Simulation summary

The F$_\text{i}$–F$_\text{i}$ pair in gallium nitride (GaN) (charge -1, spin 1/2, about Cs symmetry, nucleus: Ga with 4 N at 1.90 to 1.97 Å, 1.9 Å from the atom with the most spin, mean of 2 alike) was studied in HSE (remark: the isotropic part lacks core polarization), where its isotropic hf interaction constant a of ⁶⁹Ga equals -90.1 MHz and its axial hyperfine coupling constant b of ⁶⁹Ga (with A∥ = a + 2b) equals -1.86 MHz.

Within DD-PBE0 on HSE06 geometries, the V$_\text{O}$–Li$_\text{Zn}$ pair in monoclinic indium gallium zinc oxide (InGaZnO$_4$) (space group No. 10) (Ga and Zn ordered in rows, charge 0, spin 1/2, on the O site with 3 In and 1 Zn at a mean 2.12 Å, about Cs symmetry, nucleus: Ga with 5 O at 1.86 to 2.14 Å, 3.61 Å from the atom with the most spin, mean of 2 alike) (remark: this charge is never the stable one; the isotropic part lacks core polarization) is found to have an isotropic hf interaction constant a of ⁶⁹Ga of 59.8 MHz and an axial hyperfine coupling constant b of ⁶⁹Ga (with A∥ = a + 2b) of 1.59 MHz.

The V$_\text{Ga}$–Si$_\text{Ga}$ pair in monoclinic Ga$_2$O$_3$ (charge -1, spin 1/2, on the Ga site with 4 O at a mean 1.84 Å and the Ga site with 4 O at a mean 1.84 Å, about Cs symmetry, nucleus: Ga with 4 O at 1.84 Å, 4.24 Å from the atom with the most spin) was studied in HSE (remark: this charge is never the stable one; the isotropic part lacks core polarization), where its isotropic hf interaction constant a of ⁶⁹Ga equals 5.86 MHz and its axial hyperfine coupling constant b of ⁶⁹Ga (with A∥ = a + 2b) equals 3.22 MHz.